DFT results

Q: What does DFT (r2SCAN) give for monoclinic LaNbO₆Sr₂ in P2₁/c, no. 14?
A: The m*_pol (electron) is 2.1 m₀.

Task: estimate the r2SCAN + spin-orbit coupling result for tetragonal CrCs₂H₅ in P4/mmm, no. 123.
Answer: m_L(Cr) with spins along the c direction -0.018 Bohr magnetons

Q: What does hybrid DFT (HSE06) give for a Cd vacancy (V_Cd) in tetragonal As₄CdMgSn₂ in I4̄, no. 82 (remark: further charges may be stable)?
A: The trap level E_t − E_v (2+/+) is 0.27 eV, the trap depth E_c − E_t (2+/+) is 0.57 eV, the trap level E_t − E_v (+/0) is 0.32 eV, the trap depth E_c − E_t (+/0) is 0.52 eV, the trap level E_t − E_v (0/2-) is 0.35 eV and the trap depth E_c − E_t (0/2-) is 0.50 eV.

Q: What does r2SCAN+rVV10 give for tetragonal Br₄Cs₂O₂Os in I4/mmm, no. 139?
A: The EFG tensor eigenvalue V_zz for Os is -72.8 ×10²¹ V/m² and the osmium electric field gradient (EFG) asymmetry parameter is 0.00.

Task: estimate the r2SCAN+rVV10 with HSE06 band edges result for a PbI₂/TiNBr heterobilayer (remark: this method failed a lab check: barrier for holes).
Answer: VBM of TiNBr relative to PbI₂ -0.183 eV

Task: estimate the r2SCAN + spin-orbit coupling result for tetragonal FeGa₂Ni₉ in P4/mmm, no. 123.
Answer: MAE density -0.19 MJ/m³ and magnetocrystalline anisotropy energy -0.026 meV per magnetic atom

Q: What does HSE06 + spin-orbit coupling give for conduction electrons in monoclinic S₄Sn₅Te in C2/m, no. 12?
A: The thermoelectric power (TEP) at 900 K with doping of 1e+18 per cubic centimetre is 8 μV K⁻¹ and the thermoelectric power (TEP) at 900 K with doping of 1e+21 per cubic centimetre is -82 μV K⁻¹.

Task: estimate the DFT (r2SCAN) result for rhombohedral Au₃InSn₃ in R3̄, no. 148.
Answer: EFG tensor eigenvalue V_zz for Au 10.8 ×10²¹ V/m², gold electric field gradient (EFG) asymmetry parameter 0.65, magnitude of the Au quadrupole coupling constant 143 MHz and Au NQR frequency ν_NQR (highest line) 76.5 MHz

Q: What does hybrid DFT (HSE06) give for F replacing S (F_S) in orthorhombic RhS₃Sb in Pnma, no. 62 (crystallographic site 4c, frac. coords. [0.17, 0.25, 0.49])?
A: The trap level E_t − E_v (+/-) is 0.89 eV, the trap depth E_c − E_t (+/-) is 0.35 eV, the trap level E_t − E_v (-/2-) is 0.96 eV and the trap depth E_c − E_t (-/2-) is 0.28 eV.

Task: estimate the DFT (r2SCAN) result for orthorhombic Al₂B₂Cr₂Ir in Cmmm, no. 65.
Answer: asymptotic Curie temperature 47 K

Task: estimate the r2SCAN+U+rVV10 result for monoclinic Cl₇Fe₂Fr₂ in Cm, no. 8.
Answer: magnetization M 0.00 μB/atom

Q: What does r2SCAN+rVV10 give for orthorhombic Ce₂Se₆Tl in Immm, no. 71?
A: The EFG tensor eigenvalue V_zz for Tl is 3.54 ×10²¹ V/m² and the thallium electric field gradient (EFG) asymmetry parameter is 0.56.